First-principles data

InKO₂ [P6₃/mmc] was studied in WC, where its conduction-band effective mass equals 0.31 mₑ.

AlAgSiTe₃Se [P1] was studied in DFT-PBEsol, where its conduction-band effective mass equals 0.47 mₑ.

Within TASK, MgKN₃O₆ [R3] (remark: doubtful) is found to have a conduction-band effective mass of 5.05 mₑ.

ZnCdMg₂Te₄ [Amm2] was studied in r²SCAN+rVV10, where its conduction-band effective mass equals 0.17 mₑ.

Al₅P₄As [I-4] was studied in TASK (remark: doubtful), where its conduction-band effective mass equals 0.32 mₑ.

Within SCAN, Cs2HgS2 [I4/mmm] is found to have a conduction-band effective mass of 0.52 mₑ.

Rb₂CsP [Fm-3m] was studied in PBEsol+D3(BJ), where its conduction-band effective mass equals 0.31 mₑ.

GaAuS₂ [I-42m] was studied in r²SCAN+D3(BJ), where its conduction-band effective mass equals 1.02 mₑ.

InIrS [Pmn2₁] was studied in mBJ (remark: doubtful), where its conduction-band effective mass equals 1.71 mₑ.

SnHfZn₂O₆ [R3] was studied in DFT-r2SCAN, where its conduction-band effective mass equals 0.32 mₑ.

NaLaAuSb [F-43m] was studied in DFT-r2SCAN (remark: doubtful), where its conduction-band effective mass equals 0.20 mₑ.

Cs2S2O5 [P1] was studied in DFT-PBEsol (remark: doubtful), where its conduction-band effective mass equals 3.08 mₑ.

Within DFT-r2SCAN, AuNa₂KSe₂ [Pnnm] is found to have a conduction-band effective mass of 0.86 mₑ.

Within DFT-PBEsol, KLi2P [R3m] is found to have a conduction-band effective mass of 0.21 mₑ.

Te₃SeO₈ [Ama2] was studied in HSE06+D3(BJ) (remark: doubtful), where its conduction-band effective mass equals 1.23 mₑ.

Sr2Ge [Fm-3m] was studied in AM05, where its conduction-band effective mass equals 0.15 mₑ.

Y2Ag2Te3Se [Cm] was studied in TASK, where its conduction-band effective mass equals 0.53 mₑ.

Al₅In₂P₇ [I-4m2] was studied in DFT-PBEsol, where its conduction-band effective mass equals 0.37 mₑ.

AuCs₅O₂Te [P4/mmm] was studied in DFT (LDA) (remark: doubtful), where its conduction-band effective mass equals 0.92 mₑ.

Ba2SrIn4O9 [R32] was studied in DFT-r2SCAN, where its conduction-band effective mass equals 0.28 mₑ.

Within DFT-PBEsol, VCu₃S₂Te₂ [Cmm2] is found to have a conduction-band effective mass of 1.27 mₑ.

Within r²SCAN+rVV10, AlGa₄In₂Sb₇ [Imm2] is found to have a conduction-band effective mass of 0.03 mₑ.

CdSr₃C₄N₈ [R-3m] was studied in WC, where its conduction-band effective mass equals 0.58 mₑ.

LiNaGeF₆ [P312] was studied in DFT-PBEsol, where its conduction-band effective mass equals 0.72 mₑ.